{"formula": "Pb3MgSnTe5", "sg": "R3m", "xc": "HSE06 hybrid DFT", "remark": "doubtful: it includes the strain energy of another functional's geometry", "formation energy from the elements [eV/atom]": -0.51}
{"formula": "Pd3AuSn2", "sg": "P-3m1", "xc": "DFT (PBEsol)", "formation energy from the elements [eV/atom]": -0.45}
{"formula": "AcScSO6", "sg": "P312", "xc": "DFT (PBEsol)", "formation energy from the elements [eV/atom]": -2.43}
{"formula": "Sr2ZnBi2", "sg": "Cmc2_1", "xc": "PBEsol+D3", "remark": "doubtful: it includes the strain energy of another functional's geometry", "formation energy from the elements [eV/atom]": -0.70}